According to PET-MAD (a learned potential), oxygen on a monolayer of Ir on Ir on Rh(111) at -2% strain has an energy of adsorption of oxygen at 1/4 ML surface coverage of -2.66 eV, a ΔE_ads(O, 1/4 → 1/2 ML) of -2.22 eV, an incremental adsorption energy of O from 1/2 to 1 ML coverage of -0.681 eV and an O–surface stretching frequency at 1/4 ML of 542 cm^-1.

At the r2SCAN (four layers) level, atomic oxygen on a -1.8% strained Tc(0001) surface shows an energy of adsorption of oxygen at 1/4 ML surface coverage of -3.64 eV, a ΔE_ads(O, 1/4 → 1/2 ML) of -3.41 eV, an incremental adsorption energy of O from 1/2 to 1 ML coverage of -2.85 eV, a Δφ(θ = 1/4 ML) of 0.34 eV and an O–surface stretching frequency at 1/4 ML of 541 cm^-1.